Calculated properties

[r²SCAN] low-density a-InGaZnO4 (4.75 g/cm³) with interstitial O, charge -2, as an oxide ion, with O bonded to Ga at 1.83 Å, Zn at 2.02 Å, In at 2.12 Å (remark: a learned potential made the glass): highest harmonic LVM wavenumber of the defect in a rigid host = 655 cm⁻¹, q_Bader of that O = -1.29 e